First-principles data

## Cd2Sb2O7 (space group #12)
r2SCAN meta-GGA results
cell volume per atom: 16 Å³ per atom

## potassium sodium copper oxide (KNa2CuO2) (space group #139)
DFT (PBEsol) results
cell volume per atom: 16 Å³ per atom

## hafnium indium nitride (Hf2In2N) (space group #166), pressurized to 12 GPa
HSE06 hybrid DFT results
cell volume per atom: 17 Å³ per atom

## B4PAsSb2 (space group #25)
rev-vdW-DF2 results
cell volume per atom: 15 Å³ per atom